Simulation summary

When the reaction CH3(g) + H* → CH4(g) (abstraction by a radical) at a surface Si atom on H-covered Si(001)-2×1 (2.36 nm² cell) is calculated with transition-state theory on RPBE//r2SCAN+rVV10 (remark: r2SCAN+rVV10 missed its lab check on barriers), the common logarithm of the reaction rate in s⁻¹ per open site under 1 Torr of reactant gas at 400 °C is 3.6, the common logarithm of the reaction rate in s⁻¹ per open site under 1 Torr of reactant gas at 600 °C is 3.9, the common logarithm of the reaction rate in s⁻¹ per open site under 1 Torr of reactant gas at 800 °C is 4.2 and the common logarithm of the reaction rate in s⁻¹ per open site under 1 Torr of reactant gas at 1000 °C is 4.4.
When the etch step (*O)SiF3 + CF3(g) → *OCF3 + SiF3(g) (CF3• breaking the last Si-O back bond, from the O side; once the site has reacted with 1 HF) on a-SiO₂ with 4.1 F/nm² (at a site where one Si atom starts bonded to F at 1.56, F at 1.56, F at 1.57, O at 1.60 Å, 1.45 nm² cell) is calculated with transition-state theory on ωB97M-V//r2SCAN+rVV10 with a CCSD(T) cluster correction (remark: this method missed its lab check on barriers; one patch of a glass that a learned potential made; one site of one small amorphous model; semilocal DFT tends to lower or remove radicals' barriers; the surface is metastable, as it has a lower form), the log10 of the gas-surface reaction rate per open site in s⁻¹ at 1 Torr and 25 °C, gas phase as the initial state is -44.0, the log10 of the gas-surface reaction rate per open site in s⁻¹ at 1 Torr and 250 °C, gas phase as the initial state is -24.5, the log10 of the gas-surface reaction rate per open site in s⁻¹ at 1 Torr and 600 °C, gas phase as the initial state is -13.9, the log10 of the kinetic constant in s⁻¹ for the adsorbed molecule passing over the barrier at 25 °C is -35.6 and the log10 of the kinetic constant in s⁻¹ for the adsorbed molecule passing over the barrier at 250 °C is -15.3.
When the etch step (*Ge)GeF3 + H2O(g) → *GeH + GeF3(OH)(g) (H2O breaking the last Ge-Ge back bond) on H/Ge(111) at a coverage of one H on every top-layer Ge atom (1.25 nm² cell) is calculated with transition-state theory on r2SCAN+rVV10 (remark: this method missed its lab check on barriers), the log10 of the elementary-step rate per free surface site in s⁻¹ from the gas at p = 1 Torr and T = 25 °C is -26.2, the log10 of the elementary-step rate per free surface site in s⁻¹ from the gas at p = 1 Torr and T = 250 °C is -14.0, the log10 of the elementary-step rate per free surface site in s⁻¹ from the gas at p = 1 Torr and T = 600 °C is -7.3, the log base 10 of the per-second reaction rate constant of the adsorbed species at 25 °C is -22.0, the log base 10 of the per-second reaction rate constant of the adsorbed species at 250 °C is -7.4 and the log base 10 of the per-second reaction rate constant of the adsorbed species at 600 °C is 0.4.
When the reaction Ni(CO)4 → Ni(CO)3* + CO (neutral ligand's displacement) on β-Si₃N₄(0001) bearing 6.0 NH₂ groups and 6.0 NH groups per nm² (1.50 nm² cell) is calculated with transition-state theory on ωB97M-V//r2SCAN+rVV10 (remark: not checked against measurements), the common logarithm of the barrier-crossing frequency per free site, in s⁻¹, from the gas at 1 Torr and 100 °C is -4.2, the common logarithm of the barrier-crossing frequency per free site, in s⁻¹, from the gas at 1 Torr and 200 °C is -2.6, the common logarithm of the barrier-crossing frequency per free site, in s⁻¹, from the gas at 1 Torr and 300 °C is -1.6, the common logarithm of the barrier-crossing frequency per free site, in s⁻¹, from the gas at 1 Torr and 400 °C is -0.8, the log10[k(100 °C)/s⁻¹], starting from the adsorbed state is 2.3 and the log10[k(200 °C)/s⁻¹], starting from the adsorbed state is 4.8.